{"formula": "RbCrSe₂(11-20) surface", "sg": "R3m", "case": "3.8 Å film", "xc": "r2SCAN+SOC", "work function Φ [eV]": 3.48}
{"formula": "ZrNi₃S₃", "sg": "R-3", "case": "Pd_{Ni}, 1 in 12", "xc": "HSE06", "remark": "doubtful: the cells may be in different spin or electronic states, so their differences needn't come from the stated change", "net magnetic moment of the simulation cell (spin only) [μ_B]": 8, "largest local magnetic moment (spin contribution) [μ_B]": 0.909}
{"formula": "sodalite-type tetracalcium trialuminate", "case": "H_{O} (3-fold site), 1 in 26", "xc": "PBEsol", "computed largest energy gap near the Fermi level [eV]": 3.838, "computed gap between the highest occupied and lowest unoccupied levels [eV]": 0.000}
{"formula": "In₄N₃P", "sg": "Pm", "case": "C_{N} (site 2 of 3), 1 in 12", "xc": "LDA", "remark": "doubtful: it includes the strain energy of another functional's geometry", "substitutional energy [eV]": 3.07}
{"formula": "Ti₄C₂PSe", "sg": "P-6m2", "case": "neutral v_{C}, 32-atom cell", "xc": "r2SCAN", "near-Fermi-level density of states (DOS, window half-width ≈ 0.4 eV) [states/eV per atom]": 0.439}
{"formula": "Sr₄Pt₃Ga", "sg": "Pmm2", "case": "neutral v_{Sr} (next to 6 Pt), 32-atom cell", "xc": "r2SCAN", "near-Fermi-level density of states (DOS, window half-width ≈ 0.4 eV) [states/eV per atom]": 0.422}
{"formula": "Cd₄SnS₅", "sg": "I4/mmm", "xc": "r2SCAN+SOC", "remark": "doubtful: it includes the strain energy of another functional's geometry", "ΔHf [eV/atom]": -0.66}
{"formula": "La₂NiN₂", "sg": "I4/mmm", "case": "neutral v_{Ni}, 25-atom cell, from the pure elements", "xc": "HSE06", "remark": "doubtful: it includes the strain energy of another functional's geometry", "defect formation enthalpy ΔHf [eV]": 1.49}
{"formula": "InGaAl₃Sb₅(010) surface", "sg": "Cm", "case": "4.4 Å film", "xc": "PBEsol", "surface energy γ [J/m2]": 0.49}
{"formula": "Si₂GeSn", "sg": "R3m", "case": "C_{Sn} (site 1 of 2), 1 in 8", "xc": "PET-MAD-S 1.6 (machine-learned potential)", "substitutional energy [eV]": 1.60}
{"formula": "RuPdP", "sg": "F-43m", "case": "(110) surface, 5.9 Å film", "xc": "SCAN+rVV10", "near-Fermi-level density of states (DOS, window half-width ≈ 0.2 eV) [states/eV per atom]": 0.675}
{"formula": "VHf2TaC4", "sg": "R-3m", "xc": "PET-OMAD-S (machine-learned potential)", "arithmetic mean of the Voigt and Reuss shear moduli [GPa]": 181.3, "VRH-averaged elastic modulus E [GPa]": 443.5, "elastic stiffness constant C11 [GPa]": 494.9, "elastic stiffness constant C12 [GPa]": 139.5, "elastic stiffness constant C13 [GPa]": 165.1, "elastic stiffness constant C33 [GPa]": 473.9}
{"formula": "WCoGe", "sg": "P-62m", "xc": "PBEsol", "net magnetization [μB/atom]": 0.25}
{"formula": "CaNiPN", "sg": "P4/nmm", "xc": "r2SCAN+rVV10", "near-Fermi-level density of states (DOS, window half-width ≈ 0.2 eV) [states/eV per atom]": 0.376}
{"formula": "As₄TeS₅", "sg": "Cm", "xc": "LDA", "remark": "doubtful: it includes the strain energy of another functional's geometry", "E_mix (ref. As₂Te₃ and As₂S₃, both C2/m) [meV per atom]": 1.700}
{"formula": "Ca₂Pt₃PdSi₄", "sg": "C222", "case": "neutral Pd_{Pt} (4-fold site), 30-atom cell, from the pure elements", "xc": "r2SCAN", "defect formation enthalpy ΔHf [eV]": 0.51}
{"formula": "ScZr₂Au₆(010) surface", "sg": "C2/m", "case": "23.0 Å film", "xc": "r2SCAN+SOC", "work function Φ [eV]": 4.48}
{"formula": "MnCo4Te6", "sg": "R-3", "xc": "PBEsol", "remark": "not the ground state", "calculated density [g/cm^3]": 8.588, "avg. NN distance rNN [angstrom]": 2.547, "lattice constant a [angstrom]": 6.706, "unit-cell parameter c [angstrom]": 15.73, "average distance between Co and its 7 nearest neighbours [angstrom]": 2.591, "average distance between Mn and its 7 nearest neighbours [angstrom]": 2.618}
{"formula": "BaMg2PtAu", "sg": "I4mm", "xc": "mBEEF", "near-Fermi-level density of states (DOS, window half-width ≈ 0.4 eV) [states/eV per atom]": 0.399}
{"formula": "MnAu8Cu2", "case": "(110) film, about 8 Å thick (on the ordered crystal's own axes), with Pd for the outermost Au", "xc": "PBEsol", "computed band gap [eV]": 0.00}
{"formula": "Heusler ZrNi2Ga", "sg": "Fm-3m", "case": "(110) surface, 8.5 Å film", "xc": "r2SCAN", "avg. NN distance rNN [angstrom]": 2.520, "height difference between the highest and lowest nuclei in the film [angstrom]": 6.815, "shortest nearest-neighbor distance [angstrom]": 2.511}
{"formula": "MgRh5Zn4", "sg": "P4/mmm", "case": "(110) surface, 8.5 Å film", "xc": "r2SCAN", "work function Φ [eV]": 4.69}
{"formula": "ScTe (scandium monotelluride)", "sg": "P6₃/mmc", "case": "Ta_{Sc}, 1 in 16", "xc": "HSE06", "near-Fermi-level density of states (DOS, window half-width ≈ 0.4 eV) [states/eV per atom]": 0.471}
{"formula": "TaNbGe₄(010) surface", "sg": "C2/m", "case": "10.1 Å film", "xc": "r2SCAN", "near-Fermi-level density of states (DOS, window half-width ≈ 0.2 eV) [states/eV per atom]": 0.461}
{"formula": "Ga4AsSb3", "sg": "P-4m2", "case": "Pb substituting for Ga (next to 2 As and 2 Sb), 1 in 16", "xc": "MACE-MPA-0 (machine-learned potential)", "substitutional energy [eV]": 0.88}
{"formula": "PbZnSeTe", "sg": "P3m1", "xc": "PET-OMat-S+D3(BJ) (machine-learned potential)", "incompressibility [GPa]": 27}
{"formula": "AuAg₆Zn₂", "case": "thin film exposing the (110) face, about 11 Å thick (on the ordered crystal's own axes), with Pd for the outermost Ag", "xc": "r2SCAN", "near-Fermi-level density of states (DOS, window half-width ≈ 0.2 eV) [states/eV per atom]": 0.268}
{"formula": "ScTi₂Ir₉", "sg": "P4/mmm", "xc": "rSCAN", "near-Fermi-level density of states (DOS, window half-width ≈ 0.4 eV) [states/eV per atom]": 0.807}
{"formula": "Hg₃InGa₂Te₃I₃", "sg": "P31m", "xc": "r2SCAN+rVV10", "remark": "doubtful", "electron effective mass [mₑ]": 0.14}
{"formula": "Ag₃Zn₃Ga₂(010) surface", "sg": "C2/m", "case": "5.1 Å film", "xc": "r2SCAN", "surface energy γ [J/m2]": 0.86}
{"formula": "HfTeH2", "sg": "R3m", "case": "(11-20) surface, 7.1 Å film", "xc": "MS0", "IP [eV]": 4.99}
{"formula": "La₃BiO", "sg": "R-3m", "case": "S_{O}, 1 in 9", "xc": "MS0", "near-Fermi-level density of states (DOS, window half-width ≈ 0.4 eV) [states/eV per atom]": 1.029}